Relaxed structures from a DFT study of C on Si's site near the interface of SiO2 on the polar faces of 4H-SiC (model 3)

They can include metastable forms and reference structures, such as a clean host or a free molecule. Learned potentials proposed many of the starting structures, and made any amorphous part.

A periodic cell (C92H8O62Si118), relaxed in HSE06:
280
Lattice="11.0972 0 0 -0.4268 11.089 0 -0.2774 0.1456 26.3739" pbc="T T T"
C 4.117 4.501 0.62
C 3.275 7.489 0.59
C 8.031 0.796 0.678
C 5.027 1.532 0.709
C 10.127 3.019 0.737
C 7.129 3.77 0.686
C 5.507 9.653 0.685
C 0.036 0.061 0.754
C 1.955 2.189 0.754
C 1.152 5.227 0.752
C 9.293 5.974 0.797
C 6.31 6.716 0.769
C 0.332 8.179 0.797
C 8.511 8.987 0.82
C 2.41 10.418 0.835
Si 3.711 2.756 1.246
Si 9.77 1.271 1.283
Si 6.735 2.033 1.317
Si 0.724 3.504 1.344
Si 8.845 4.249 1.327
Si 5.845 4.989 1.313
Si 2.863 5.747 1.273
Si 5.01 7.948 1.307
Si 4.185 10.89 1.288
Si -0.108 6.462 1.373
Si 8.027 7.212 1.354
Si 2.029 8.665 1.375
Si 10.228 9.453 1.413
Si 7.175 10.189 1.373
Si 1.624 0.55 1.627
C 9.728 1.281 3.204
C 6.727 2.026 3.204
C 3.721 2.766 3.17
C 0.745 3.504 3.234
C 8.852 4.242 3.219
C 5.858 4.986 3.2
C 2.883 5.737 3.181
C 8.014 7.222 3.236
C 5.008 7.947 3.201
C 7.165 10.168 3.244
C 4.167 10.892 3.201
C -0.1 6.465 3.254
C 2.039 8.672 3.261
C 10.176 9.432 3.288
C 1.613 0.548 3.415
Si 6.3 0.303 3.85
Si 8.438 2.514 3.84
Si 5.436 3.26 3.821
Si 2.457 4.007 3.828
Si 7.576 5.481 3.84
Si 4.583 6.221 3.832
Si 3.344 1.052 3.887
Si 0.309 1.798 3.908
Si 10.563 4.742 3.861
Si 1.609 6.95 3.87
Si 9.724 7.702 3.881
Si 6.721 8.438 3.852
Si 3.742 9.174 3.863
Si 0.767 9.89 3.946
Si 8.878 10.658 3.876
C 6.301 0.298 5.741
C 8.437 2.517 5.737
C 5.444 3.26 5.717
C 2.462 4.005 5.727
C 7.58 5.48 5.734
C 4.588 6.221 5.726
C 6.721 8.433 5.745
C 3.329 1.048 5.769
C 0.319 1.791 5.785
C 10.572 4.745 5.752
C 1.611 6.956 5.759
C 9.719 7.701 5.768
C 3.739 9.178 5.756
C 0.761 9.903 5.816
C 8.868 10.653 5.767
Si 5.868 4.989 6.344
Si 1.61 0.556 6.399
Si 9.712 1.29 6.386
Si 6.724 2.026 6.35
Si 3.742 2.778 6.36
Si 0.757 3.519 6.378
Si 8.865 4.247 6.358
Si 2.888 5.726 6.367
Si -0.096 6.471 6.383
Si 8.008 7.205 6.367
Si 5.013 7.94 6.37
Si 2.041 8.672 6.408
Si 10.143 9.42 6.412
Si 7.156 10.154 6.373
Si 4.172 10.898 6.382
C 6.722 2.022 8.233
C 3.735 2.776 8.236
C 8.876 4.251 8.24
C 5.868 4.99 8.227
C 8.016 7.208 8.25
C 1.604 0.555 8.288
C 9.716 1.286 8.263
C 0.763 3.518 8.262
C 2.884 5.728 8.251
C -0.091 6.481 8.27
C 5.009 7.936 8.258
C 2.036 8.676 8.295
C 10.145 9.424 8.301
C 7.158 10.146 8.261
C 4.164 10.896 8.263
Si 7.159 3.757 8.832
Si 10.988 0.062 8.929
Si 8.008 0.788 8.87
Si 5.002 1.545 8.867
Si 2.042 2.285 8.898
Si 10.155 3.008 8.878
Si 4.156 4.494 8.867
Si 1.181 5.245 8.894
Si 9.302 5.984 8.879
Si 6.309 6.717 8.863
Si 3.305 7.437 8.919
Si 0.329 8.2 8.941
Si 8.444 8.92 8.921
Si 5.445 9.659 8.884
Si 2.458 10.405 8.908
C 8.001 0.779 10.747
C 7.167 3.759 10.694
C 4.15 4.495 10.748
C 6.318 6.721 10.737
C 10.98 0.071 10.838
C 4.985 1.55 10.751
C 2.045 2.29 10.792
C 10.166 2.999 10.764
C 1.175 5.251 10.782
C 9.322 5.989 10.763
C 3.292 7.424 10.831
C 8.454 8.911 10.833
C 5.439 9.65 10.767
C 2.454 10.41 10.796
C 0.334 8.215 10.859
Si 6.71 2.032 11.284
Si 8.888 4.25 11.304
Si 5.874 4.99 11.288
Si 1.606 0.566 11.418
Si 9.671 1.303 11.436
Si 3.739 2.804 11.444
Si 0.773 3.53 11.393
Si 8.023 7.164 11.43
Si 5.015 7.914 11.386
Si 7.15 10.141 11.389
Si 4.17 10.902 11.374
Si 2.867 5.678 11.457
Si -0.08 6.483 11.457
Si 2.049 8.701 11.477
Si 10.15 9.443 11.513
C 6.678 2.019 13.097
C 8.945 4.252 13.122
C 5.869 5 13.1
C 4.181 10.92 13.245
C 1.606 0.594 13.3
C 0.898 3.574 13.285
C 4.994 7.859 13.26
C 7.131 10.112 13.265
C 9.629 1.335 13.373
C 3.631 2.909 13.42
C 2.821 5.497 13.417
C -0.05 6.498 13.389
C 8.029 7.113 13.352
C 2.086 8.714 13.398
C 10.158 9.471 13.475
Si 6.313 0.344 13.769
Si 0.293 1.844 13.825
Si 6.721 8.335 13.838
Si 3.341 1.082 13.875
Si 8.267 2.676 13.855
Si 5.598 3.344 13.89
C 2.385 3.919 13.871
Si 10.573 4.759 13.873
Si 7.554 5.271 13.858
Si 4.592 6.081 13.855
Si 3.844 9.18 13.939
Si 1.687 6.959 14.011
Si 9.716 7.692 14.007
Si 8.782 10.671 13.999
Si 0.816 10.004 14.059
C 7.149 3.758 15.086
O 2.217 3.786 15.325
O 6.456 0.552 15.384
O 0.19 2.015 15.436
O 3.502 0.836 15.479
O 10.167 4.779 15.485
O 4.808 5.883 15.464
H 9.687 7.662 15.487
O 6.677 8.201 15.462
O 1.978 7.286 15.61
O 4.233 9.185 15.562
O 8.457 10.663 15.631
O 1.033 10.326 15.697
H 7.174 3.765 16.171
Si 1.252 2.842 16.329
Si 7.103 11.072 16.446
Si 5.518 8.717 16.468
Si 2.448 0.253 16.551
Si 10.59 4.986 17.026
Si 4.612 6.006 17.051
O 1.905 1.652 17.198
O 0.399 6.271 17.203
Si 1.866 6.851 17.165
O 6.291 9.908 17.256
O 0.431 3.726 17.404
O 7.907 1.156 17.471
O 3.066 5.817 17.462
O 5.097 7.51 17.46
O 5.421 4.848 17.807
O 2.678 10.597 17.811
O 9.414 5.371 18.074
O 1.881 7.855 18.435
Si 7.584 1.655 18.948
O 6.999 3.159 18.955
Si 5.7 4.088 19.2
O 10.545 7.604 19.435
Si 2.568 10.541 19.424
Si 9.659 6.228 19.458
O 6.517 0.675 19.685
O 4.457 3.165 19.666
Si 0.935 8.207 19.719
O 8.975 1.618 19.779
O 1.153 9.822 19.831
O 3.826 9.621 19.905
O 8.191 6.659 19.955
O 3.043 0.935 20.086
O 6.007 5.203 20.324
O 10.434 5.173 20.422
O 5.889 7.858 20.466
Si 6.793 6.548 20.749
Si 3.836 2.166 20.788
Si 4.784 8.918 21.006
O 1.386 7.626 21.171
Si 6.274 0.582 21.294
Si 9.042 1.675 21.386
O 5.017 1.51 21.683
O 5.592 10.135 21.726
O 2.926 3.032 21.794
O 9.416 3.162 21.838
Si 10.357 4.464 21.866
O 10.114 0.642 21.999
O 7.595 1.219 21.976
O 3.841 8.099 22.021
O 2.781 5.681 22.104
O 7.146 6.398 22.325
Si 2.49 7.264 22.297
O 0.694 4.105 22.48
Si 2.293 4.239 22.652
O 9.64 5.507 22.845
O 8.77 9.631 23.276
Si 8.243 5.999 23.431
Si 9.507 11.062 23.451
O 2.048 7.597 23.856
O -0.121 11.056 24.12
O 2.695 4.195 24.233
O 8.665 7.279 24.299
Si 8.074 8.745 24.434
O 9.023 0.82 24.47
O 7.693 4.954 24.501
O 6.469 8.643 24.536
O 5.25 4.083 24.635
O 7.173 2.447 24.674
O 3.979 9.105 24.693
O 5.952 11.122 24.685
O 4.091 6.394 24.773
Si 3.91 4.815 25.129
Si 3.188 7.726 25.055
Si 7.593 1.001 25.201
Si 6.741 3.879 25.209
Si 5.393 9.685 25.205
Si 0.824 0.407 25.575
O 1.365 1.976 25.728
O 8.558 9.418 25.812
O 1.744 10.564 25.802
H 4.756 1.661 25.985
H 9.884 3.187 26.014
H 0.821 5.365 26.029
H 6.053 6.861 26.049
H 9.045 6.14 26.082
H 0.052 8.337 26.075

A periodic cell (C92H8O62Si118, charge -1, net moment 1 μB), relaxed in HSE06:
280
Lattice="11.0972 0 0 -0.4268 11.089 0 -0.2774 0.1456 26.3739" pbc="T T T"
C 4.11 4.499 0.609
C 3.27 7.49 0.582
C 8.029 0.797 0.683
C 5.024 1.532 0.711
C 10.124 3.019 0.741
C 7.128 3.774 0.678
C 5.504 9.653 0.686
C 0.035 0.06 0.762
C 1.951 2.188 0.758
C 1.146 5.227 0.753
C 9.289 5.975 0.797
C 6.306 6.717 0.769
C 0.329 8.18 0.801
C 8.509 8.984 0.822
C 2.41 10.419 0.844
Si 3.707 2.757 1.246
Si 9.767 1.271 1.288
Si 6.733 2.036 1.316
Si 0.721 3.504 1.349
Si 8.841 4.25 1.327
Si 5.839 4.988 1.307
Si 2.859 5.747 1.268
Si 5.004 7.948 1.304
Si 4.184 10.891 1.293
Si -0.112 6.463 1.375
Si 8.022 7.211 1.357
Si 2.027 8.663 1.376
Si 10.224 9.452 1.419
Si 7.172 10.189 1.374
Si 1.621 0.55 1.634
C 9.724 1.282 3.209
C 6.722 2.029 3.204
C 3.716 2.767 3.171
C 0.741 3.504 3.237
C 8.848 4.243 3.219
C 5.852 4.986 3.197
C 2.879 5.738 3.179
C 8.01 7.223 3.239
C 5.003 7.948 3.201
C 7.162 10.169 3.245
C 4.164 10.894 3.205
C -0.104 6.466 3.256
C 2.035 8.672 3.263
C 10.171 9.433 3.292
C 1.609 0.549 3.421
Si 8.434 2.516 3.844
Si 5.431 3.262 3.824
Si 2.453 4.008 3.832
Si 7.57 5.481 3.842
Si 4.578 6.222 3.834
Si 6.296 0.304 3.854
Si 3.34 1.053 3.893
Si 0.305 1.798 3.915
Si 10.558 4.742 3.865
Si 1.605 6.95 3.874
Si 9.72 7.702 3.886
Si 6.716 8.439 3.854
Si 3.737 9.175 3.866
Si 8.873 10.659 3.882
Si 0.763 9.891 3.951
C 6.295 0.3 5.745
C 8.432 2.518 5.739
C 5.438 3.262 5.72
C 2.458 4.006 5.731
C 7.575 5.481 5.734
C 4.583 6.224 5.729
C 6.716 8.435 5.745
C 3.324 1.05 5.774
C 0.315 1.792 5.79
C 10.567 4.746 5.755
C 1.606 6.958 5.762
C 9.714 7.702 5.772
C 3.734 9.18 5.758
C 0.755 9.906 5.82
C 8.862 10.654 5.772
Si 1.606 0.557 6.411
Si 9.707 1.292 6.394
Si 6.718 2.029 6.357
Si 3.736 2.779 6.37
Si 0.753 3.519 6.386
Si 8.86 4.249 6.363
Si 5.864 4.99 6.35
Si 2.882 5.727 6.375
Si -0.101 6.471 6.392
Si 8.003 7.207 6.372
Si 5.009 7.944 6.376
Si 2.035 8.676 6.414
Si 10.137 9.421 6.42
Si 7.149 10.156 6.381
Si 4.165 10.899 6.391
C 6.715 2.026 8.235
C 3.728 2.777 8.244
C 8.871 4.253 8.24
C 5.864 4.992 8.229
C 1.599 0.556 8.3
C 9.71 1.288 8.265
C 0.759 3.518 8.266
C 2.878 5.731 8.257
C -0.095 6.481 8.276
C 8.01 7.21 8.251
C 5.005 7.944 8.259
C 2.028 8.682 8.297
C 10.138 9.425 8.305
C 7.148 10.149 8.267
C 4.154 10.897 8.269
Si 7.157 3.759 8.842
Si 10.982 0.063 8.939
Si 8.001 0.792 8.875
Si 4.996 1.542 8.878
Si 2.033 2.286 8.918
Si 10.15 3.011 8.887
Si 4.153 4.495 8.874
Si 1.174 5.242 8.909
Si 9.295 5.985 8.886
Si 6.303 6.722 8.868
Si 3.301 7.447 8.917
Si 8.435 8.923 8.929
Si 5.433 9.669 8.901
Si 2.45 10.405 8.931
Si 0.323 8.201 8.953
C 7.993 0.785 10.744
C 7.167 3.762 10.701
C 4.149 4.499 10.748
C 6.31 6.729 10.738
C 10.97 0.072 10.84
C 4.981 1.544 10.755
C 2.038 2.287 10.812
C 10.162 3.003 10.764
C 1.169 5.245 10.795
C 9.312 5.99 10.764
C 3.291 7.443 10.811
C 8.442 8.916 10.835
C 5.421 9.669 10.788
C 2.441 10.403 10.826
C 0.327 8.213 10.866
Si 6.704 2.035 11.293
Si 8.893 4.253 11.327
Si 5.874 4.995 11.293
Si 1.592 0.564 11.444
Si 9.664 1.311 11.438
Si 3.741 2.803 11.447
Si 0.764 3.524 11.436
Si 2.871 5.705 11.429
Si 8.017 7.167 11.437
Si 5.007 7.927 11.39
Si 7.14 10.154 11.396
Si 4.144 10.916 11.427
Si -0.091 6.477 11.467
Si 2.041 8.683 11.508
Si 10.139 9.444 11.519
C 6.668 2.023 13.103
C 8.967 4.257 13.144
C 5.879 5.01 13.099
C 1.583 0.578 13.315
C 9.623 1.35 13.348
C 2.838 5.523 13.349
C 4.99 7.88 13.259
C 7.117 10.132 13.264
C 4.13 10.953 13.329
C 3.628 2.943 13.406
C 0.937 3.581 13.358
C -0.067 6.49 13.367
C 8.023 7.119 13.352
C 2.467 4.001 13.496
C 2.076 8.663 13.453
C 10.142 9.468 13.466
Si 6.29 0.358 13.79
Si 4.599 6.098 13.836
Si 6.721 8.352 13.832
Si 0.293 1.832 13.888
Si 8.267 2.682 13.855
Si 5.599 3.356 13.894
Si 7.568 5.274 13.872
Si 3.259 1.14 13.959
Si 10.598 4.767 13.956
Si 9.713 7.685 14.012
Si 3.827 9.175 13.978
Si 8.777 10.69 13.993
Si 1.639 6.892 14.054
Si 0.8 9.97 14.063
C 7.152 3.763 15.088
O 6.428 0.559 15.403
O 4.81 5.912 15.445
O 0.027 1.675 15.468
O 10.198 4.902 15.532
H 9.694 7.667 15.489
O 6.689 8.24 15.45
O 3.181 1.046 15.596
O 4.218 9.139 15.598
O 8.437 10.672 15.619
O 1.681 6.975 15.703
O 1.025 10.182 15.699
H 7.196 3.774 16.17
Si 7.095 11.083 16.45
O 1.16 3.807 16.488
Si 5.539 8.718 16.483
Si 2.258 0.187 16.629
Si 0.491 2.41 16.841
Si 4.711 6.002 17.048
Si 10.696 4.647 17.105
Si 1.83 6.596 17.289
O 6.292 9.921 17.265
O 1.326 1.192 17.515
O 7.908 1.166 17.461
O 3.207 5.808 17.52
O 5.214 7.491 17.475
O 10.336 3.085 17.649
O 5.551 4.827 17.752
O 0.613 5.74 17.819
O 2.756 10.607 17.77
O 9.413 5.47 17.929
O 1.852 7.827 18.359
Si 7.644 1.662 18.948
O 7.085 3.17 19.011
Si 5.776 4.1 19.174
Si 9.687 6.252 19.309
O 10.535 7.671 19.407
Si 2.622 10.544 19.382
O 4.522 3.177 19.629
O 6.552 0.695 19.681
Si 0.945 8.207 19.66
O 9.02 1.532 19.785
O 1.214 9.819 19.786
O 8.221 6.692 19.884
O 3.879 9.626 19.87
O 3.113 0.939 20.056
O 6.028 5.24 20.288
O 10.406 5.213 20.365
O 5.933 7.887 20.467
Si 3.89 2.184 20.748
Si 6.851 6.572 20.693
Si 4.82 8.938 20.989
O 1.412 7.63 21.125
Si 6.307 0.604 21.285
Si 9.078 1.67 21.379
O 5.059 1.546 21.675
O 2.966 3.054 21.746
O 5.607 10.161 21.727
O 9.453 3.168 21.79
Si 10.371 4.493 21.788
O 10.146 0.652 22.027
O 7.63 1.226 21.986
O 3.861 8.131 22.005
O 2.829 5.704 22.083
O 7.197 6.402 22.278
Si 2.511 7.285 22.252
O 0.723 4.139 22.392
Si 2.316 4.259 22.594
O 9.672 5.483 22.843
O 8.765 9.634 23.281
Si 8.27 5.991 23.396
Si 9.511 11.059 23.462
O 2.064 7.606 23.824
O -0.12 11.032 24.139
O 2.698 4.2 24.191
O 8.675 7.27 24.284
Si 8.08 8.731 24.431
O 9.035 0.815 24.492
O 7.687 4.961 24.474
O 6.475 8.636 24.548
O 5.249 4.076 24.634
O 7.182 2.449 24.678
O 3.984 9.107 24.693
O 5.96 11.12 24.69
O 4.093 6.393 24.774
Si 3.187 7.726 25.034
Si 3.902 4.81 25.107
Si 7.599 1.002 25.203
Si 6.746 3.886 25.195
Si 5.398 9.684 25.205
Si 0.823 0.403 25.583
O 1.36 1.974 25.733
O 8.567 9.399 25.814
O 1.747 10.567 25.811
H 4.753 1.661 25.987
H 9.883 3.185 26.017
H 0.813 5.362 26.03
H 6.051 6.864 26.049
H 9.037 6.142 26.081
H 0.046 8.339 26.079

A periodic cell (C92H8O62Si118, charge -1, net moment 1 μB), relaxed in HSE06:
280
Lattice="11.0972 0 0 -0.4268 11.089 0 -0.2774 0.1456 26.3739" pbc="T T T"
C 4.112 4.494 0.606
C 3.269 7.485 0.586
C 8.029 0.79 0.682
C 5.025 1.527 0.71
C 10.125 3.014 0.739
C 7.129 3.766 0.684
C 5.504 9.647 0.687
C 0.035 0.056 0.759
C 1.952 2.183 0.755
C 1.148 5.222 0.752
C 9.291 5.97 0.797
C 6.307 6.711 0.768
C 0.33 8.175 0.799
C 8.509 8.979 0.821
C 2.409 10.414 0.84
Si 3.709 2.752 1.245
Si 9.768 1.266 1.287
Si 6.734 2.029 1.319
Si 0.722 3.499 1.347
Si 8.843 4.245 1.329
Si 5.841 4.982 1.308
Si 2.861 5.742 1.269
Si 5.005 7.942 1.306
Si 4.184 10.886 1.292
Si -0.11 6.458 1.375
Si 8.024 7.206 1.357
Si 2.027 8.66 1.378
Si 10.225 9.448 1.417
Si 7.173 10.183 1.375
Si 1.623 0.545 1.631
C 9.728 1.277 3.207
C 6.726 2.023 3.205
C 3.72 2.762 3.168
C 0.745 3.5 3.235
C 8.852 4.238 3.219
C 5.856 4.981 3.196
C 2.883 5.733 3.178
C 8.014 7.218 3.237
C 5.007 7.943 3.201
C 7.165 10.164 3.245
C 4.167 10.889 3.203
C -0.1 6.462 3.255
C 2.039 8.668 3.262
C 10.175 9.428 3.29
C 1.613 0.545 3.418
Si 8.438 2.511 3.844
Si 5.436 3.257 3.824
Si 2.458 4.003 3.831
Si 7.575 5.476 3.842
Si 4.583 6.218 3.835
Si 6.3 0.299 3.855
Si 3.344 1.049 3.891
Si 0.31 1.794 3.914
Si 10.563 4.738 3.865
Si 1.609 6.946 3.873
Si 9.724 7.699 3.885
Si 6.721 8.434 3.854
Si 3.742 9.171 3.866
Si 8.878 10.655 3.882
Si 0.766 9.887 3.95
C 6.302 0.297 5.745
C 8.439 2.514 5.738
C 5.445 3.258 5.718
C 2.465 4.003 5.728
C 7.582 5.478 5.733
C 4.591 6.22 5.727
C 6.723 8.432 5.744
C 3.331 1.046 5.772
C 0.322 1.788 5.788
C 10.574 4.742 5.753
C 1.613 6.954 5.76
C 9.721 7.699 5.77
C 3.741 9.176 5.757
C 0.761 9.902 5.818
C 8.869 10.651 5.77
Si 5.871 4.987 6.35
Si 1.613 0.553 6.41
Si 9.715 1.288 6.393
Si 6.726 2.026 6.357
Si 3.744 2.775 6.369
Si 0.76 3.516 6.385
Si 8.868 4.245 6.362
Si 2.89 5.724 6.373
Si -0.094 6.468 6.39
Si 8.011 7.203 6.372
Si 5.017 7.941 6.375
Si 2.042 8.673 6.413
Si 10.145 9.418 6.42
Si 7.157 10.152 6.381
Si 4.172 10.896 6.391
C 6.725 2.024 8.234
C 3.738 2.774 8.241
C 8.881 4.25 8.239
C 5.874 4.989 8.228
C 8.02 7.207 8.25
C 1.609 0.553 8.296
C 9.721 1.286 8.264
C 0.768 3.515 8.264
C 2.889 5.728 8.253
C -0.086 6.479 8.272
C 5.016 7.941 8.256
C 2.037 8.679 8.295
C 10.148 9.423 8.304
C 7.158 10.147 8.265
C 4.163 10.895 8.267
Si 7.167 3.757 8.843
Si 10.993 0.061 8.939
Si 8.013 0.79 8.876
Si 5.007 1.54 8.877
Si 2.044 2.283 8.916
Si 10.16 3.009 8.886
Si 4.163 4.492 8.873
Si 1.185 5.24 8.904
Si 9.305 5.982 8.885
Si 6.313 6.719 8.867
Si 3.311 7.445 8.915
Si 8.446 8.921 8.927
Si 5.444 9.666 8.899
Si 2.46 10.403 8.931
Si 0.334 8.198 8.951
C 8.008 0.784 10.744
C 7.181 3.761 10.703
C 4.163 4.496 10.745
C 6.323 6.726 10.737
C -0.113 0.07 10.84
C 4.994 1.543 10.752
C 2.051 2.285 10.807
C 10.174 3.001 10.762
C 1.183 5.247 10.786
C 9.325 5.987 10.763
C 3.305 7.442 10.807
C 8.455 8.914 10.832
C 5.436 9.666 10.784
C 2.453 10.404 10.824
C 0.34 8.211 10.864
Si 6.717 2.033 11.293
Si 8.908 4.25 11.33
Si 5.886 4.993 11.293
Si 1.605 0.565 11.449
Si 9.68 1.309 11.442
Si 3.752 2.8 11.449
Si 0.779 3.526 11.427
Si 2.885 5.702 11.424
Si 8.03 7.165 11.433
Si 5.02 7.925 11.388
Si 7.154 10.152 11.394
Si 4.159 10.914 11.421
Si -0.077 6.474 11.463
Si 2.055 8.684 11.505
Si 10.152 9.443 11.516
C 6.684 2.024 13.102
C 5.891 5.007 13.101
C 8.985 4.255 13.152
C 1.597 0.581 13.322
C 0.956 3.587 13.335
C 2.854 5.522 13.341
C 8.037 7.116 13.348
C 5.005 7.878 13.257
C 7.135 10.131 13.262
C 4.151 10.949 13.316
C 9.643 1.349 13.352
C 3.642 2.939 13.406
C -0.052 6.486 13.368
C 2.092 8.665 13.445
C 2.483 4 13.478
C 10.156 9.465 13.461
Si 6.306 0.356 13.785
Si 4.609 6.098 13.837
Si 6.736 8.352 13.827
Si 0.315 1.85 13.9
Si 8.285 2.675 13.858
Si 5.606 3.351 13.893
Si 10.626 4.758 13.944
Si 7.578 5.272 13.868
Si 3.281 1.131 13.964
Si 1.66 6.891 14.041
Si 9.727 7.685 14.003
Si 3.844 9.177 13.973
Si 8.796 10.691 13.991
Si 0.812 9.969 14.061
C 7.165 3.761 15.088
O 6.45 0.56 15.398
O 4.806 5.922 15.45
O 6.713 8.239 15.446
O 0.035 1.808 15.476
O 10.247 4.882 15.545
H 9.706 7.662 15.482
O 3.258 0.94 15.586
O 4.242 9.137 15.593
O 8.46 10.674 15.619
O 1.71 6.992 15.688
O 1.012 10.168 15.696
H 7.184 3.764 16.172
O 1.804 3.637 16.25
Si 7.117 11.087 16.444
Si 5.563 8.72 16.478
Si 2.276 0.159 16.623
Si 0.812 2.554 16.73
Si 10.492 4.776 17.15
Si 4.714 6.012 17.051
Si 1.83 6.575 17.257
O 6.317 9.924 17.262
O 1.373 1.196 17.472
O 7.917 1.175 17.462
O 5.248 7.494 17.474
O 10.656 3.235 17.595
O 3.222 5.857 17.566
O 0.609 5.67 17.698
O 5.554 4.835 17.756
O 2.743 10.547 17.775
O 9.302 5.552 17.986
O 1.775 7.784 18.356
Si 7.626 1.654 18.948
O 7.066 3.164 19.008
Si 5.75 4.089 19.169
Si 9.617 6.291 19.404
O 10.496 7.668 19.435
Si 2.596 10.53 19.381
O 4.498 3.164 19.613
O 6.545 0.679 19.68
Si 0.92 8.194 19.671
O 9.009 1.562 19.782
O 1.192 9.8 19.797
O 3.852 9.618 19.886
O 8.174 6.716 19.99
O 3.086 0.927 20.053
O 6 5.214 20.303
O 10.369 5.194 20.356
O 5.873 7.862 20.515
Si 3.864 2.176 20.734
Si 6.779 6.55 20.759
Si 4.779 8.941 21.017
O 1.376 7.61 21.137
Si 6.289 0.602 21.284
Si 9.064 1.668 21.38
O 5.039 1.545 21.66
O 2.943 3.055 21.731
O 5.586 10.162 21.735
O 9.447 3.16 21.811
Si 10.356 4.488 21.797
O 10.128 0.641 22.02
O 7.613 1.227 21.98
O 3.81 8.155 22.036
O 2.821 5.708 22.09
O 7.119 6.358 22.34
Si 2.477 7.283 22.271
O 0.712 4.158 22.396
Si 2.311 4.259 22.593
O 9.642 5.505 22.814
O 8.758 9.627 23.281
Si 8.248 5.979 23.416
Si 9.502 11.054 23.459
O 2.033 7.596 23.844
O -0.128 11.034 24.134
O 2.706 4.188 24.185
O 8.659 7.265 24.286
Si 8.068 8.729 24.433
O 9.024 0.814 24.484
O 7.73 4.928 24.503
O 6.463 8.629 24.543
O 5.263 4.102 24.627
O 7.156 2.434 24.679
O 3.971 9.103 24.697
O 5.953 11.109 24.689
O 4.079 6.394 24.769
Si 3.173 7.724 25.042
Si 3.904 4.811 25.105
Si 7.59 0.993 25.204
Si 6.748 3.876 25.205
Si 5.388 9.675 25.206
Si 0.82 0.4 25.58
O 1.36 1.97 25.73
O 8.556 9.399 25.811
O 1.744 10.562 25.807
H 4.756 1.655 25.986
H 9.882 3.181 26.016
H 0.816 5.358 26.028
H 6.05 6.859 26.048
H 9.041 6.136 26.082
H 0.05 8.334 26.077
